crystal & space group & theory & energy of formation [eV/atom] \\
\hline
ZnBiRbTe$_3$ & Cmcm & HSE06+D3 & -0.64 \\
GaBe$_2$Ru$_2$ & I4/mmm & DFT-r2SCAN & -0.22 \\